First-principles data

## MgZnO<sub>2</sub> (Pmc2₁) with Ge replacing 3.12% of the Mg atoms, a dopant density of 6.6×10²⁰ cm⁻³, ordered alloy, neutral dopants in a periodic supercell, undoped r2SCAN lattice parameters, without SOC
DFT (r2SCAN) results
remark: not checked against measurements
calculated second in-gap impurity band from the bottom, centroid E − E<sub>VBM</sub>: 1.45 eV
calculated E<sub>min</sub> − E<sub>VBM</sub> of the second-lowest impurity band in the gap: 1.37 eV
calculated second-lowest in-gap impurity-band top, E − E<sub>VBM</sub>: 1.47 eV
filling of the second-lowest impurity band in the gap: 100 %
on-site Ge contribution to the second-lowest impurity band in the forbidden gap: 28 %
localization on the atoms neighbouring Ge of the second-lowest in-gap impurity band: 54 %

## In2O3 (Ia-3) with Se on 1.04% of the O sites (4.8×10²⁰ cm⁻³), periodic array of neutral dopants, at the undoped r2SCAN lattice, no spin-orbit coupling
LAK on r2SCAN geometries results
remark: not checked against measurements
calculated second in-gap impurity band from the bottom, centroid E − E<sub>VBM</sub>: 0.67 eV
calculated E<sub>min</sub> − E<sub>VBM</sub> of the second-lowest impurity band in the gap: 0.66 eV
calculated second-lowest in-gap impurity-band top, E − E<sub>VBM</sub>: 0.69 eV
filling of the second-lowest impurity band in the gap: 100 %
on-site Se contribution to the second-lowest impurity band in the forbidden gap: 29 %
localization on the atoms neighbouring Se of the second-lowest in-gap impurity band: 7 %

## In<sub>2</sub>O<sub>3</sub> (Ia-3) at a substitutional I doping level of 1.9×10²¹/cm³ (4.17% of O positions), periodically repeated neutral dopants, lattice constants fixed at the undoped r2SCAN values, no SOC
HSE06 on r2SCAN geometries results
remark: not checked against measurements
calculated second in-gap impurity band from the bottom, centroid E − E<sub>VBM</sub>: 0.74 eV
calculated E<sub>min</sub> − E<sub>VBM</sub> of the second-lowest impurity band in the gap: 0.72 eV
calculated second-lowest in-gap impurity-band top, E − E<sub>VBM</sub>: 0.76 eV
filling of the second-lowest impurity band in the gap: 100 %
on-site I contribution to the second-lowest impurity band in the forbidden gap: 29 %
localization on the atoms neighbouring I of the second-lowest in-gap impurity band: 4 %